a-WO<sub>3</sub> with 4.1 OH/nm² (W native oxide model), reaction [C4H12NSi]H* + MoCl5 → [C4H12NSi]MoCl4* + HCl at a full inhibitor layer of bis(dimethylamino)dimethylsilane (bound by SiMe2(NMe2)2 + 2 H* → SiC4H13N* + C2H7N; 2.0 per nm²), 1.46 nm² cell, gas at 10 Pa
functional: transition-state theory on rev-vdW-DF2//r2SCAN+rVV10
remark: not checked against measurements; one patch of a glass that a learned potential made; other bonds change too; the reference layer relaxed to a lower form; with estimated vibrations
Arrhenius activation energy of the reaction from the adsorbed state (400 °C): 0.21 eV
log10 of the rate constant of the reaction from the adsorbed state in s⁻¹ (400 °C): 11.1
log10 of the reaction probability per collision (400 °C): -2.0

Ga<sub>2</sub>O<sub>3</sub> (bulk) in C2/m, etch reaction 1/2 Ga2O3(s) + 3 Hacnac(g) → Ga(acnac)3(g) + 1.5 H2O(g) (acnac = 4-iminopent-2-en-2-olate)
functional: RPBE//r2SCAN+rVV10
remark: only r2SCAN+rVV10 has a lab check's verdict
overall reaction energy per atom removed: 0.38 eV

SiHOCH<sub>3</sub>* dissociation to SiOCH<sub>3</sub>* + H* over Si-terminated HfSi(210) (lattice constants b < c < a)
functional: optB88-vdW//rev-vdW-DF2
remark: the same calculation in rev-vdW-DF2 missed its lab check
activation barrier from the adsorbed reactant: 0.53 eV

Cs–Tl pair (neutral atoms, isolated), lowest electronic state found, head-on collision, by centre-of-mass energy
functional: scalar-relativistic MP2
remark: not checked against measurements
distance of closest approach (at 300 eV): 1.058 Å
distance of closest approach (at 1000 eV): 0.792 Å
distance of closest approach (at 3000 eV): 0.580 Å

tungsten carbide in P-6m2, no. 187, Si at the C position
functional: RPBE on r2SCAN geometries
remark: not checked against measurements
solution energy (against bulk Si and diamond): 3.41 eV

silicon, substitutional In atom, charge 0, spin 1/2, about Cs symmetry, nucleus: Si with 3 Si at 2.33 to 2.35 Å and 1 In at 2.53 Å, 4.13 Å from the atom with the most spin, mean of 2 alike
functional: DD-PBE0 on HSE06 geometries
remark: the cell is far too small for this state
net spin on the atom (in its Voronoi cell): 0.022 electrons

gas-phase reaction CH3C(O)OH + Si(NH2)4 → NH3 + Si(NH2)3(OC(O)(CH3)), second reactant: a molecular model of an amino group; surface modeled: silicon nitride
functional: ωB97X-D3(BJ)
reaction entropy at 298 K and 1 bar: -8.9 J/(mol K)
zero-point contribution to the reaction enthalpy: -4.7 kJ/mol

Li–Ir pair (neutral atoms, isolated), lowest electronic state found, relative to the separate atoms
functional: scalar-relativistic Hartree-Fock
remark: not checked against measurements
interaction energy (0.4 Å apart): 719.9 eV
interaction energy (0.45 Å apart): 515.3 eV
interaction energy (0.5 Å apart): 375.7 eV
interaction energy (0.6 Å apart): 210.3 eV